First-principles data

pyrite-type OsS2(001) slab [Pa-3], 5.6 Å film by MACE-MPA-0 (machine-learned potential) → specific surface energy 1.3 J/m²
Zn2SeS(100) slab [Pmn2_1], 7.8 Å film by PBEsol → specific surface energy 0.4 J/m²
SnSiO4(010) slab [Cmmm], 9.7 Å film by r2SCAN → specific surface energy 1.5 J/m²
Mg2HgZnSe4(010) slab [Cm], 8.4 Å film by PBEsol → specific surface energy 0.3 J/m²
Ta2O5(100) slab [Pmmn], 5.8 Å film by PBEsol → specific surface energy 0.8 J/m²
NaCuO2(100) slab [C2/m], 5.7 Å film by MACE-MPA-0 (machine-learned potential) → specific surface energy 0.2 J/m²
TiTa2Ru3(101) slab [P4/mmm], 5.8 Å film by PBEsol → specific surface energy 2.9 J/m²
CsCl-type AlNi(110) slab, 4.1 Å film by PET-OMat-S (machine-learned potential) → specific surface energy 1.6 J/m²
stishovite (SiO2), (110) face, 8.9 Å film by PET-OMat-S+D3(BJ) (machine-learned potential) → specific surface energy 1.7 J/m²; vs experimental value: SiO2 (phase not stated): mean surface energy = 0.287 J/m²
MoRu(11-20) slab [P-6m2], 6.8 Å film by PET-OMat-S (machine-learned potential) → specific surface energy 2.6 J/m²
InGaAs2 [P3m1], (11-20) surface, 10.3 Å film by PBEsol → specific surface energy 0.5 J/m²
CsCl-type IrAl(110) slab, 12.7 Å film by PBE (remark: doubtful: it includes the strain energy of another functional's geometry) → specific surface energy 1.7 J/m²
Ta2TiC3(001) slab [Immm], 4.7 Å film by PBEsol (remark: doubtful: it includes the strain energy of another functional's geometry) → specific surface energy 4.3 J/m²
Al2NP(100) slab [P-4m2], 5.3 Å film by PBEsol+D3 (remark: doubtful: it includes the strain energy of another functional's geometry) → specific surface energy 1.6 J/m²
L10 PdZn(101) slab [P4/mmm], 17.7 Å film by PBE → specific surface energy 1.2 J/m²
Cs2IrCl6 [Fm-3m], (111) surface, 5.8 Å film by PBE (remark: doubtful: it includes the strain energy of another functional's geometry) → specific surface energy 0.1 J/m²
TlAlPAs(11-20) slab [P3m1], 8.2 Å film by PBE+D3 (remark: doubtful: it includes the strain energy of another functional's geometry) → specific surface energy 0.5 J/m²
Nb2HfO6(001) slab [P4_2/mnm], 13.4 Å film by SevenNet-0 (machine-learned potential) → specific surface energy 1.0 J/m²
PbCdSSe(11-20) slab [R3m], 10.4 Å film by PET-MAD-S 1.6 (machine-learned potential) → specific surface energy 0.3 J/m²
In2GaSbAs2(11-20) slab [P3m1], 6.6 Å film by LDA (remark: doubtful: it includes the strain energy of another functional's geometry) → specific surface energy 0.7 J/m²
cubic GaN(110) slab, 11.1 Å film by PBEsol+D3(BJ) (remark: doubtful: it includes the strain energy of another functional's geometry) → specific surface energy 2.5 J/m²
B2 FeRh(110) slab, 8.5 Å film by PBE → specific surface energy 1.9 J/m²
CSi3 [R3m], (11-20) surface, 5.1 Å film by PBE → specific surface energy 1.0 J/m²
MgZnSSe [P3m1], (11-20) surface, 4.0 Å film by RPBE+D3 (remark: doubtful: it includes the strain energy of another functional's geometry) → specific surface energy 0.4 J/m²
zinc-blende AlP(110) slab, 5.8 Å film by PBE → specific surface energy 1.0 J/m²
PbSn2Se3 [P-3m1], (11-20) surface, 6.4 Å film by PET-MAD-S 1.6 (machine-learned potential) → specific surface energy 0.5 J/m²
NiMn(10-10) slab [R-3m], 3.5 Å film by r2SCAN (remark: doubtful) → specific surface energy 3.0 J/m²
β-Sn(101) slab [I4_1/amd], 11.3 Å film by PBE → specific surface energy 0.4 J/m²; vs experimental value: Sn (I41/amd): mean surface energy = 0.69 J/m²
ThSiO4 [I41/amd], (110) surface, 5.0 Å film by PET-OMat-S (machine-learned potential) → specific surface energy 1.0 J/m²
Mo2Fe(001) slab [Fmmm], 19.3 Å film by PBE → specific surface energy 2.9 J/m²
CoAgCu2(11-20) slab [P-6m2], 7.8 Å film by vdW-DF-C09 (remark: doubtful: it includes the strain energy of another functional's geometry) → specific surface energy 1.9 J/m²
tetragonal SrHfO3(100) slab, 11.4 Å film by r2SCAN (remark: doubtful: it includes the strain energy of another functional's geometry) → specific surface energy 1.4 J/m²